According to r²SCAN, VMnPd₁₄ (P4/mmm) has an electrons per atom (filled shells, V 3d) of 3.6, a band centre from the Fermi level (filled shells, V 3d) of -2.11 eV, an electrons per atom (filled shells, Mn 3d) of 5.4, a band centre from the Fermi level (filled shells, Mn 3d) of -2.90 eV, an electrons per atom (filled shells, Pd 4d) of 9.3 and a band centre from the Fermi level (filled shells, Pd 4d) of -2.68 eV.
At the r²SCAN level, TlCu₃S₂ (C2/m) shows a field gradient Vzz (Tl) of -2.10 ×10²¹ V/m² and a field gradient's asymmetry (Tl) of 0.60.
At the r2SCAN+rVV10 level, Ag₂MgAlTe₄ (I4̄) shows a unscreened plasma energy of free electrons of 2.10 eV, a lowest plasmon of 13.51 eV, a sunlight absorbed by an opaque piece of 77 %, a daylight through a 10 nm film of 87 %, a width of hyperbolic range of 0.00 eV and a mean interband ε2 from 800 to 2500 nm of 4.8.
According to r2SCAN+U, MgMn₂O₄ (P1) has a nearest neighbours (Mn–O) of 1.85 Å and a nearest neighbours (Mg–O) of 1.96 Å.
At the r²SCAN level, RaIr2O6 (P-31m) shows an energy of formation of -1.4 eV/atom.
According to r2SCAN+U+rVV10, RbNaFeCl4 (P21) has a mean electron mass of 31.00 m_e.
According to r2SCAN+rVV10, Cs2RbKI4 (P2/m) has an electrons per atom (filled shells, I 5p) of 5.8 and a band centre from the valence band top (filled shells, I 5p) of -0.42 eV.
According to r²SCAN, ordered Mg₁.₅Zn₀.₅Sn (Ibam) has a resistivity times mean free path along worst axis of 29.0 ×10⁻¹⁶ Ω m².